Computed values

protolytic elimination of HI from Ti(OH)3I + H2O to form Ti(OH)4 in the gas phase by ωB97X-D3(BJ) -> Ti-I distance (reacting bond in the first reactant) 2.58 Å, Ti-I Mayer bond order (reacting bond in the first reactant) 1.02, Hirshfeld charge on the Ti in the first reactant 0.58 e, H-O distance (reacting bond in the second reactant) 0.96 Å, H-O Mayer bond order (reacting bond in the second reactant) 1.00